Simulation summary

* Na5 Np1 O6 (C2/m, #12), neutral Vac_Na defect (site 2 of 3), 36-atom simulation cell: PBEsol mean outward NN displacement Δr around the defect 0.090 Å, maximum host-atom displacement 0.224 Å
* Al3 Cu1 Ga2 Y3 (P31m, #157), neutral Y_Al defect, 27-atom simulation cell: r2SCAN mean outward NN displacement Δr around the defect 0.104 Å, maximum host-atom displacement 0.140 Å
* As6 Sc5 Ti1 (C2/m, #12), neutral Vac_As defect (site 1 of 2), 36-atom simulation cell: r2SCAN mean outward NN displacement Δr around the defect 0.081 Å, maximum host-atom displacement 0.163 Å
* Al2 C4 Mo3 Nb3 (P3m1, #156), neutral Vac_Al defect (next to 6 Al and 6 Mo), 48-atom simulation cell: r2SCAN mean outward NN displacement Δr around the defect 0.002 Å, maximum host-atom displacement 0.154 Å
* Co1 Fe2 Ni2 Pt5 (P2/m, #10), neutral Vac_Co defect, 40-atom simulation cell: PBEsol mean outward NN displacement Δr around the defect -0.010 Å, maximum host-atom displacement 0.089 Å
* Cd1 Se1 Te2 Zn2 (C222, #21), neutral Se_Te defect, 24-atom simulation cell: r2SCAN mean outward NN displacement Δr around the defect -0.130 Å, maximum host-atom displacement 0.141 Å
* H1 In1 O2 (P213, #198), neutral Vac_H defect, 64-atom simulation cell: HSE06 mean outward NN displacement Δr around the defect -0.070 Å, maximum host-atom displacement 0.124 Å
* NaYO2 (sodium yttrium oxide) (C2/c, #15), neutral Na_Y defect (site 2 of 2), 32-atom simulation cell: PBEsol mean outward NN displacement Δr around the defect 0.138 Å, maximum host-atom displacement 0.172 Å
* NaCl-type uranium monoantimonide, neutral Vac_U defect, 32-atom simulation cell: PBEsol mean outward NN displacement Δr around the defect -0.101 Å, maximum host-atom displacement 0.101 Å
* C1 Ge5 Si5 Sn1 (Pmm2, #25), neutral Si_Sn defect, 48-atom simulation cell: r2SCAN mean outward NN displacement Δr around the defect -0.181 Å, maximum host-atom displacement 0.187 Å
* Au1 Mg4 Pt1 Rh2 (R-3m, #166), neutral Vac_Pt defect, 32-atom simulation cell: r2SCAN mean outward NN displacement Δr around the defect -0.054 Å, maximum host-atom displacement 0.082 Å
* Hf1 S2 Sn1 (R-3m, #166), neutral Vac_S defect, 36-atom simulation cell: PBEsol mean outward NN displacement Δr around the defect -0.038 Å, maximum host-atom displacement 0.141 Å
* gersdorffite-P213 (nickel sulfarsenide), neutral Ni_As defect, 24-atom simulation cell: r2SCAN mean outward NN displacement Δr around the defect 0.031 Å, maximum host-atom displacement 0.057 Å
* ordered In0.25Ga0.75P0.25As0.75 (R3m, #160), neutral P_Ga defect (site 2 of 3), 32-atom simulation cell: r2SCAN mean outward NN displacement Δr around the defect -0.007 Å, maximum host-atom displacement 0.117 Å
* Ba1 Ni1 O8 Se2 (R-3, #148), neutral Vac_O defect (4-fold site), 36-atom simulation cell: HSE06 mean outward NN displacement Δr around the defect -0.242 Å, maximum host-atom displacement 0.252 Å
* Br1 Cl2 Mn1 Rb1 (I4/mcm, #140), neutral Vac_Br defect, 30-atom simulation cell: PBEsol mean outward NN displacement Δr around the defect 0.223 Å, maximum host-atom displacement 0.279 Å
* Ca2LaCu4Si4 (Immm), neutral Cu-on-Si antisite (3-fold site), 33-atom cell: r2SCAN mean outward NN displacement Δr around the defect 0.064 Å, maximum host-atom displacement 0.091 Å
* Cs2 Cu1 K2 Rb1 Sb2 (R-3m, #166), neutral Cs_K defect, 32-atom simulation cell: r2SCAN mean outward NN displacement Δr around the defect 0.059 Å, maximum host-atom displacement 0.166 Å
* Hf4 Mn1 (I4/m, #87), neutral Vac_Hf defect, 25-atom simulation cell: r2SCAN mean outward NN displacement Δr around the defect 0.008 Å, maximum host-atom displacement 0.194 Å
* ordered GeS0.125Se0.375Te0.5 (Pm, #6), neutral Te_Se defect (site 2 of 3), 32-atom simulation cell: r2SCAN+rVV10 mean outward NN displacement Δr around the defect 0.124 Å, maximum host-atom displacement 0.133 Å
* FeAg3F7 (Cmmm), neutral F vacancy (4-fold site), 33-atom cell: r2SCAN (remark: not the ground state) mean outward NN displacement Δr around the defect 0.018 Å, maximum host-atom displacement 0.483 Å
* ordered Ge0.5Si5.5C (Cm, #8), neutral Vac_C defect (site 1 of 2), 28-atom simulation cell: r2SCAN (remark: doubtful: a label or description may not fit the structure that was computed) mean outward NN displacement Δr around the defect -0.250 Å
* Mo2 Te8 Ti1 W1 (P-6m2, #187), neutral W_Mo defect, 48-atom simulation cell: r2SCAN+rVV10 mean outward NN displacement Δr around the defect 0.000 Å, maximum host-atom displacement 0.007 Å
* K2NaBP2 (C2/m), neutral Na vacancy, 36-atom cell: r2SCAN mean outward NN displacement Δr around the defect 0.114 Å, maximum host-atom displacement 0.452 Å
* Mn3 Ru3 V2 (R3m, #160), neutral Va_Mn defect (next to 1 Mn, 7 Ru and 6 V), 32-atom simulation cell: r2SCAN (remark: doubtful) mean outward NN displacement Δr around the defect -0.062 Å, maximum host-atom displacement 0.195 Å
* Cu1 Sb3 Sr2 Zn2 (P63/mmc, #194), neutral Zn_Cu defect, 48-atom simulation cell: r2SCAN mean outward NN displacement Δr around the defect 0.032 Å, maximum host-atom displacement 0.074 Å
* Hf3 N6 Ti2 V1 (P3m1, #156), neutral Va_N defect (site 4 of 6), 48-atom simulation cell: r2SCAN mean outward NN displacement Δr around the defect 0.041 Å, maximum host-atom displacement 0.076 Å
* haydeeite (MgH6Cu3O6Cl2), neutral Vac_Cu defect, 36-atom simulation cell: r2SCAN mean outward NN displacement Δr around the defect 0.186 Å, maximum host-atom displacement 0.939 Å
* Ga3Al4BN8 (Cm), neutral Al vacancy (site 3 of 3), 32-atom cell: r2SCAN (remark: doubtful: the cell, or its vacuum, may be too small for this result) mean outward NN displacement Δr around the defect 0.266 Å, maximum host-atom displacement 0.623 Å
* Ir1 Rh1 (Pmmn, #59), neutral Ir_Rh defect, 32-atom simulation cell: r2SCAN mean outward NN displacement Δr around the defect -0.003 Å, maximum host-atom displacement 0.009 Å
* Hf1 O6 Pt1 Sr2 (C2/m, #12), neutral Vac_Sr defect, 30-atom simulation cell: r2SCAN mean outward NN displacement Δr around the defect 0.179 Å, maximum host-atom displacement 0.203 Å
* Au6 Mg1 Pt1 (C2/m, #12), neutral Vac_Mg defect, 32-atom simulation cell: r2SCAN mean outward NN displacement Δr around the defect -0.034 Å, maximum host-atom displacement 0.087 Å